formula; space group; case; theory; result
Y2MgCu2; P4/mbm; (310) surface; r2SCAN; E_surf 1.19 J/m^2
dicalcium ruthenate; #14; neutral oxygen vacancy (V(O)); r2SCAN; net moment change per monovacancy (ΔM_vac) 0.00 Bohr magnetons
Y2NF; #166; -; r2SCAN; net magnetization 0.00 μB per atom
Cu3ZnTi24Se48I; #6; -; r²SCAN+rVV10; energy of exfoliation 6.4 meV Å⁻²